Computed values

Ag2La13 (space group P-1) by r²SCAN -> partial DOS of La 5d states at EF per eV and La atom 1.09, partial DOS of La 4f states at EF per eV and La atom 0.12, partial DOS of Ag 4d states at EF per eV and Ag atom 0.072